We ran optB88-vdW//rev-vdW-DF2 on CH3NC(CH2)NCH2* + O* → CH3NC(CH2)NCH* + OH* on Ru(10-11) (remark: not checked against measurements) and found that its ΔE of reaction with adsorbates at infinite separation is 0.37 eV.
We ran DFT (PBEsol) on the Σ5 (001) twist grain boundary in fcc Rh (remark: the same calculation in r2SCAN missed its lab check) and found that its GB energy is 1.341 J/m2.
We ran rev-vdW-DF2//r²SCAN+rVV10 on the reaction Hf-N-H* + SiH2Cl2 → Hf-N-SiH2Cl* + HCl (next cycle's ligand exchange; following N-H* + HfCl4 → N-HfCl3* + HCl and then N-HfCl3* + NH3 → N-HfCl2(NH2)* + HCl and then N-HfCl2(NH2)* + NH3 → N-HfCl(NH2)2* + HCl and then N-HfCl(NH2)2* + NH3 → N-Hf(NH2)3* + HCl; the grafted Hf is bonded to one N and two NH2 of the surface) on β-Si3N4(0001) with 6.0 surface NH2 and 6.0 surface NH species per square nanometre (1.50 nm² cell) (remark: not checked against measurements) and found that its precursor-state adsorption energy before reaction (negative = bound) is -1.65 eV and its E_rxn at the most stable site found (separated products vs. separated reactants) is -0.34 eV.
We ran rev-vdW-DF2//r²SCAN+rVV10 on the reaction O-H* + HfCl4 → O-HfCl3* + HCl at a full inhibitor layer of butylphosphonic acid (bound by BuPO3H2 + OH* → PC4H10O3* + H2O; 3.4 per nm²), less one molecule per cell, on a-SiO2 (4.1 OH/nm²) (1.45 nm² cell) (remark: not checked against measurements; one patch of a glass that a learned potential made; the slab has a lower form) and found that its ΔE‡ relative to the separated reactants is -0.80 eV, its activation barrier relative to the adsorbed state is 1.20 eV, its TS energy on the inhibited surface relative to that on the uninhibited surface, each at its best site is -0.33 eV, its ΔE, separated reactants → adsorbed products is -0.82 eV and its reaction energy between isolated reactants and isolated products is -0.78 eV.
We ran rev-vdW-DF2 on an ordered monolayer of the sulfonic acid C8H18O3S (R-SO3H → RSO3* + H*, R = octyl, H* on a surface anion) on bare α-Al2O3(0001) (remark: this kind of calculation missed its lab check) and found that its most favourable monolayer density in terms of energy per molecule (of 2.56, 3.41 and 5.11) is 3.41 molecules/nm².
When a Ga atom (bonded to 6 O; 3.75 Å from the defect) at an O vacancy holding one H (charge +1; as H on metal; the missing O was bonded to 3 In and 1 Ga; nearest metals Ga at 1.8 Å, In at 2.3 Å, In at 2.4 Å, Ga at 3.2 Å and In at 3.3 Å) in In-Ga-O in the amorphous phase (In:Ga at. ratio 1:1) is calculated with DFT (r2SCAN) (remark: such values missed their lab check; a learned potential made the glass), the ⁷¹Ga NMR quadrupolar coupling parameter C_Q is -15.3 MHz and the electric field gradient asymmetry parameter is 0.86.
When an O atom (bonded to 1 In and 3 Zn; 2.66 Å from the defect) at interstitial H (charge -1; as H on metal; nearest metals Zn at 1.6 Å, Zn at 1.8 Å, Ga at 2.8 Å, Ga at 3.0 Å and In at 3.1 Å) in a-InGaZnO4 (cooling rate 3 K/ps) is calculated with DFT (r2SCAN) (remark: not checked against measurements; a learned potential made the glass; usually not the lowest form at this charge; without the cell's charged background, about 0.2 eV higher per unit of positive charge; with the core hole its sign may differ), the O 1s BE shift (initial state only) vs. mean O BE of the defect-free film is -0.21 eV and the defect-induced initial-state shift in the O 1s binding energy of the same atom is -0.44 eV.
We ran r²SCAN+rVV10 on r²SCAN geometries on Pb interstitial in a-SiO2 (charge +1, Fermi level at mid-gap, mean over cells' lowest sites) (remark: not checked against measurements; a learned potential made the glass) and found that its insertion energy relative to bulk Pb is 1.43 eV and its solution energy relative to an isolated Pb atom is -1.67 eV.